Task: estimate the r2SCAN ΔSCF on r2SCAN+rVV10 geometries result for a C atom (in C3H7Si; bonded to 3 H and C) of reacted Si(nPr)Cl3 (split into C3H7Si (on Mo) and 3 × Cl (on Mo)) on bare Mo(110) (coverage 0.89 per nm²) (remark: not checked against measurements; other products may be lower; the hole is probably overscreened in this small cell; a charge-transfer final state, so the main line may lie higher).
Answer: core-level C 1s binding-energy shift (relative to C bonded to 3 H and C in gaseous Si(nPr)Cl3, after adding the adsorbate-free surface's work function) -0.97 eV and final-state (screening) part of the C 1s shift (relative to C bonded to 3 H and C in gaseous Si(nPr)Cl3, after adding the adsorbate-free surface's work function) -1.03 eV